GaAlP$_{2}$ (space group I$\bar{4}$2d, no. 122), carriers: holes by PBEsol, with HSE06's band energies → hole mobility along the highest-mobility axis (full matrix elements) 170 cm²/Vs, hole mobility perpendicular to the c axis in a tetragonal, trigonal or hexagonal crystal 170 cm²/Vs, c-axis hole mobility (tetragonal, trigonal or hexagonal crystal) 170 cm²/Vs, product of the hole mobility and the 3/2 power of the relative DOS effective mass 200 cm²/Vs, momentum scattering time of holes 57 fs, thermopower magnitude at a hole density of 10¹⁸ cm⁻³ from the same model 470 μV/K
Y$_{3}$Au$_{3}$Bi$_{4}$ (space group I$\bar{4}$3d, no. 220), carriers: holes by PBEsol, with HSE06's band energies → hole mobility along the highest-mobility axis (full matrix elements) 23 cm²/Vs, product of the hole mobility and the 3/2 power of the relative DOS effective mass 200 cm²/Vs, momentum scattering time of holes 15 fs, thermopower magnitude at a hole density of 10¹⁸ cm⁻³ from the same model 620 μV/K, acoustic scattering fraction of the p-type resistivity ρ$_{ac}$/ρ (nearest 5%) 5 %, hole DOS effective mass from the HSE06 band structure 4.23 m₀
AlVO4 (space group Imma), carriers: holes by PBEsol, with HSE06's band energies → hole mobility along the highest-mobility axis (full matrix elements) 28 cm²/Vs, product of the hole mobility and the 3/2 power of the relative DOS effective mass 42 cm²/Vs, momentum scattering time of holes 19 fs, thermopower magnitude at a hole density of 10¹⁸ cm⁻³ from the same model 510 μV/K, acoustic scattering fraction of the p-type resistivity ρ$_{ac}$/ρ (nearest 5%) 5 %, hole DOS effective mass from the HSE06 band structure 1.57 m₀
GeSi$_{7}$C$_{8}$ (space group Pmm2, no. 25), carriers: holes by PBEsol, with HSE06's band energies (remark: not converged) → hole mobility along the highest-mobility axis (full matrix elements) 320 cm²/Vs, product of the hole mobility and the 3/2 power of the relative DOS effective mass 470 cm²/Vs, momentum scattering time of holes 80 fs, thermopower magnitude at a hole density of 10¹⁸ cm⁻³ from the same model 560 μV/K
Cd$_{2}$Si$_{2}$AsP$_{3}$ (space group C2, no. 5), carriers: holes by PBEsol, with HSE06's band energies → hole mobility along the highest-mobility axis (full matrix elements) 650 cm²/Vs, product of the hole mobility and the 3/2 power of the relative DOS effective mass 100 cm²/Vs, momentum scattering time of holes 86 fs, thermopower magnitude at a hole density of 10¹⁸ cm⁻³ from the same model 340 μV/K, acoustic scattering fraction of the p-type resistivity ρ$_{ac}$/ρ (nearest 5%) 10 %, hole DOS effective mass from the HSE06 band structure 0.41 m₀
BN (space group P63/mmc), carriers: holes by PBEsol, with HSE06's band energies → hole mobility along the highest-mobility axis (full matrix elements) 190 cm²/Vs, hole mobility perpendicular to the c axis in a tetragonal, trigonal or hexagonal crystal 190 cm²/Vs, c-axis hole mobility (tetragonal, trigonal or hexagonal crystal) 4 cm²/Vs, product of the hole mobility and the 3/2 power of the relative DOS effective mass 2000 cm²/Vs, momentum scattering time of holes 85 fs, thermopower magnitude at a hole density of 10¹⁸ cm⁻³ from the same model 680 μV/K
W$_{4}$Te$_{2}$Se$_{3}$S$_{3}$ (space group R3m, no. 160), carriers: holes by PBEsol, with HSE06's band energies → hole mobility along the highest-mobility axis (full matrix elements) 230 cm²/Vs, hole mobility perpendicular to the c axis in a tetragonal, trigonal or hexagonal crystal 230 cm²/Vs, product of the hole mobility and the 3/2 power of the relative DOS effective mass 160 cm²/Vs, momentum scattering time of holes 97 fs, thermopower magnitude at a hole density of 10¹⁸ cm⁻³ from the same model 440 μV/K, hole DOS effective mass from the HSE06 band structure 0.85 m₀
half-Heusler TiCoSb (space group F-43m), carriers: holes by PBEsol, with HSE06's band energies → hole mobility along the highest-mobility axis (full matrix elements) 55 cm²/Vs, product of the hole mobility and the 3/2 power of the relative DOS effective mass 220 cm²/Vs, momentum scattering time of holes 36 fs, thermopower magnitude at a hole density of 10¹⁸ cm⁻³ from the same model 590 μV/K, acoustic scattering fraction of the p-type resistivity ρ$_{ac}$/ρ (nearest 5%) 25 %, hole DOS effective mass from the HSE06 band structure 2.50 m₀
CdBe3Se4 (space group Pmn21), carriers: holes by PBEsol, with HSE06's band energies → hole mobility along the highest-mobility axis (full matrix elements) 200 cm²/Vs, product of the hole mobility and the 3/2 power of the relative DOS effective mass 55 cm²/Vs, momentum scattering time of holes 38 fs, thermopower magnitude at a hole density of 10¹⁸ cm⁻³ from the same model 390 μV/K, acoustic scattering fraction of the p-type resistivity ρ$_{ac}$/ρ (nearest 5%) 5 %, hole DOS effective mass from the HSE06 band structure 0.61 m₀
WMoSe$_{2}$S$_{2}$ (space group P$\bar{6}$m2, no. 187), carriers: holes by PBEsol, with HSE06's band energies → hole mobility along the highest-mobility axis (full matrix elements) 1400 cm²/Vs, μ$_{h}$ (basal plane) 1400 cm²/Vs, c-axis hole mobility (tetragonal, trigonal or hexagonal crystal) 70 cm²/Vs, product of the hole mobility and the 3/2 power of the relative DOS effective mass 760 cm²/Vs, momentum scattering time of holes 330 fs, thermopower magnitude at a hole density of 10¹⁸ cm⁻³ from the same model 430 μV/K
AgMg2AlTe4 (space group I-42m), carriers: holes by PBEsol, with HSE06's band energies → hole mobility along the highest-mobility axis (full matrix elements) 85 cm²/Vs, hole mobility perpendicular to the c axis in a tetragonal, trigonal or hexagonal crystal 55 cm²/Vs, c-axis hole mobility (tetragonal, trigonal or hexagonal crystal) 85 cm²/Vs, product of the hole mobility and the 3/2 power of the relative DOS effective mass 46 cm²/Vs, momentum scattering time of holes 30 fs, thermopower magnitude at a hole density of 10¹⁸ cm⁻³ from the same model 430 μV/K
zinc selenide (space group P4/nmm, no. 129), carriers: both by PBEsol, with HSE06's band energies → hole mobility along the highest-mobility axis (full matrix elements) 41 cm²/Vs, hole mobility perpendicular to the c axis in a tetragonal, trigonal or hexagonal crystal 41 cm²/Vs, c-axis hole mobility (tetragonal, trigonal or hexagonal crystal) 33 cm²/Vs, product of the hole mobility and the 3/2 power of the relative DOS effective mass 22 cm²/Vs, momentum scattering time of holes 18 fs, thermopower magnitude at a hole density of 10¹⁸ cm⁻³ from the same model 450 μV/K